## interstitial C near SiO2 on the (0001) and (000-1) faces of 4H-SiC, 2.1 Å into the amorphous SiO2 from interface 1, the Si face, (0001), of 4H-SiC against SiO2, bonded to 1 O at charge +2, bonded to 1 H + 1 O + 1 Si at charge -1
r2SCAN results
remark: one site in one model; shallow levels aren't counted; its rebonding leaves an atom further out short of a bond; the defect moves or rebonds away from this site; its depth differs with its charge
equilibrium defect charge with E_F aligned to the bottom of the conduction band of 4H-SiC: 0.00 e